| crystal | space group | method | density of states within about 0.4 eV of the Fermi level [states/eV per atom] |
|---|---|---|---|
| ordered InP0.5Sb0.5 | C2/m, No. 12 | DFT-PBEsol | 0.447 |